Calculated properties

TaMoN2 (space group R-3m) was studied in GGA-PBE, where its DOS near E_F (about ±0.2 eV) equals 0.668 states/eV per atom and its Fermi velocity averaged over the Fermi surface equals 5.548 10⁵ m/s. Within LDA, Sr2TiNbO6 (space group P4/mmm) (+2.4% equibiaxial strain in (110)) is found to have a DOS near E_F (about ±0.2 eV) of 0.218 states/eV per atom.